Simulation summary

MACE-MPA-0 (machine-learned potential) run on Nb4W3Mo2 (space group P-3m1) finished: modulus of rigidity (Hill average) = 91.03 GPa, polycrystalline Young's modulus (Hill) = 246.1 GPa, elastic stiffness c11 = 396.1 GPa, elastic stiffness c12 = 205.9 GPa, elastic stiffness c13 = 232.6 GPa, elastic stiffness c33 = 352.3 GPa
DFT-r2SCAN run on MnIr2Al3 (space group P4/mmm, #123) (remark: doubtful) finished: modulus of rigidity (Hill average) = 108.5 GPa, polycrystalline Young's modulus (Hill) = 267.6 GPa, elastic stiffness c11 = 352.4 GPa, elastic stiffness c12 = 81.93 GPa, elastic stiffness c13 = 122.0 GPa, elastic stiffness c33 = 191.6 GPa
DFT-r2SCAN run on AgInGeTe2S2 (space group C2, #5) finished: modulus of rigidity (Hill average) = 14.18 GPa, polycrystalline Young's modulus (Hill) = 36.61 GPa, maximum zone-centre phonon frequency ω_max of the modelled cell = 359.4 1/cm, mixing energy relative to AgInGeS4 and AgInGeTe4 in the I-4 structure = 15.24 meV per atom, Hill-averaged Poisson ratio = 0.291, longitudinal sound speed in the polycrystalline material = 3.116 km s⁻¹
SevenNet-0 (machine-learned potential) run on ordered Sc0.8In0.2N (space group Immm, #71) finished: modulus of rigidity (Hill average) = 97.32 GPa, polycrystalline Young's modulus (Hill) = 249.2 GPa, Hill-averaged Poisson ratio = 0.280, longitudinal sound speed in the polycrystalline material = 7.868 km s⁻¹, transverse acoustic velocity vT in polycrystalline form = 4.347 km s⁻¹, θD from elastic constants = 634.2 K
SevenNet-l3i5 (machine-learned potential) run on Hf3AuCu2 (space group P4/mmm, #123) finished: modulus of rigidity (Hill average) = 26.81 GPa, polycrystalline Young's modulus (Hill) = 75.58 GPa, elastic stiffness c11 = 159.8 GPa, elastic stiffness c12 = 128.4 GPa, elastic stiffness c13 = 131.4 GPa, elastic stiffness c33 = 151.6 GPa
PET-MAD-S 1.6+D3(BJ) (machine-learned potential) run on ZrTeS4 (space group P2/m, #10) finished: modulus of rigidity (Hill average) = 20.85 GPa, polycrystalline Young's modulus (Hill) = 51.25 GPa, Hill-averaged Poisson ratio = 0.229
PET-OMAD-S (machine-learned potential) run on Mg3Zn3S5Se (space group P3m1, #156) finished: modulus of rigidity (Hill average) = 21.85 GPa, polycrystalline Young's modulus (Hill) = 58.69 GPa, elastic stiffness c11 = 95.02 GPa, elastic stiffness c12 = 50.04 GPa, elastic stiffness c13 = 40.75 GPa, elastic stiffness c33 = 107.3 GPa
SG4 run on ordered Zr0.25Ti0.75AgIn (space group P-43m, #215) finished: modulus of rigidity (Hill average) = 36.09 GPa, polycrystalline Young's modulus (Hill) = 96.67 GPa, maximum zone-centre phonon frequency ω_max of the modelled cell = 219.2 1/cm, mixing energy relative to ZrAgIn and TiAgIn in the F-43m structure = 7.413 meV per atom, Hill-averaged Poisson ratio = 0.339, longitudinal sound speed in the polycrystalline material = 4.452 km s⁻¹
PET-OMAD-S (machine-learned potential) run on Zn6STe5 (space group C222, #21) finished: modulus of rigidity (Hill average) = 24.39 GPa, polycrystalline Young's modulus (Hill) = 63.33 GPa, Hill-averaged Poisson ratio = 0.298, longitudinal sound speed in the polycrystalline material = 3.902 km s⁻¹, transverse acoustic velocity vT in polycrystalline form = 2.092 km s⁻¹, θD from elastic constants = 233.6 K
MACE-MPA-0 (machine-learned potential) run on Zr2Ti2CoIrSi4 (space group C222, #21) finished: modulus of rigidity (Hill average) = 67.97 GPa, polycrystalline Young's modulus (Hill) = 178.8 GPa, Hill-averaged Poisson ratio = 0.315, longitudinal sound speed in the polycrystalline material = 6.044 km s⁻¹, transverse acoustic velocity vT in polycrystalline form = 3.139 km s⁻¹, θD from elastic constants = 420.0 K
DFT-PBEsol run on Na2BaP2 (space group I4/mmm, #139) finished: modulus of rigidity (Hill average) = 27.11 GPa, polycrystalline Young's modulus (Hill) = 65.78 GPa, elastic stiffness c11 = 83.20 GPa, elastic stiffness c12 = 20.29 GPa, elastic stiffness c13 = 18.80 GPa, elastic stiffness c33 = 64.29 GPa
PET-OMat-S (machine-learned potential) run on Y2AuCu3 (space group P4mm, #99) finished: modulus of rigidity (Hill average) = 25.52 GPa, polycrystalline Young's modulus (Hill) = 69.73 GPa, elastic stiffness c11 = 111.8 GPa, elastic stiffness c12 = 66.60 GPa, elastic stiffness c13 = 73.49 GPa, elastic stiffness c33 = 137.1 GPa
DFT-PBEsol run on Ba2CaB2Se6 (space group C2/m, #12) finished: modulus of rigidity (Hill average) = 13.28 GPa, polycrystalline Young's modulus (Hill) = 35.51 GPa, maximum zone-centre phonon frequency ω_max of the modelled cell = 736.1 1/cm, Hill-averaged Poisson ratio = 0.337, longitudinal sound speed in the polycrystalline material = 3.422 km s⁻¹, transverse acoustic velocity vT in polycrystalline form = 1.698 km s⁻¹
PET-OMat-S (machine-learned potential) run on Ti3RhAl3Sn2 (space group P-62m) finished: modulus of rigidity (Hill average) = 44.87 GPa, polycrystalline Young's modulus (Hill) = 117.4 GPa, elastic stiffness c11 = 152.6 GPa, elastic stiffness c12 = 75.87 GPa, elastic stiffness c13 = 76.60 GPa, elastic stiffness c33 = 155.1 GPa
DFT-PBEsol run on ordered BaZr0.5Ti0.5Se3 (space group Fm-3m, #225) finished: modulus of rigidity (Hill average) = 29.99 GPa, polycrystalline Young's modulus (Hill) = 78.18 GPa, elastic stiffness c11 = 117.8 GPa, elastic stiffness c12 = 40.69 GPa, elastic stiffness c44 = 25.33 GPa, Hill-averaged Poisson ratio = 0.304
PET-OMat-S (machine-learned potential) run on MgZnSi2As4 (space group I-4) finished: modulus of rigidity (Hill average) = 34.85 GPa, polycrystalline Young's modulus (Hill) = 88.06 GPa, elastic stiffness c11 = 95.70 GPa, elastic stiffness c12 = 43.50 GPa, elastic stiffness c13 = 47.71 GPa, elastic stiffness c33 = 88.72 GPa